crystal, system, theory, remark, result
[Ga(C2H3N3)2(H2O)4]³⁺ in aqueous solution, "octahedral, singlet, ligand bound by 2 ring N, protonated at ring N ×2; ligand, in any protonation state: 1,2,4-triazole", B3LYP-D4/C-PCM with no outer waters, -, largest harmonic wavenumber 3784 cm⁻¹
InGaZnO4 (R3m) with [Al_Ga] = 4.9×10²⁰ cm⁻³ (4% of all Ga sites), "periodically doped crystal, Ga and Zn segregated by layer, neutral dopants, cell held at the pristine r2SCAN size and shape, no spin-orbit interaction", LAK on r²SCAN geometries, not checked against measurements, Ω_cell × rms electron–dopant matrix element Mkk′ for k and k′ 0.50 Å⁻¹ apart at 0.80 eV from the band edge 35 eV Å³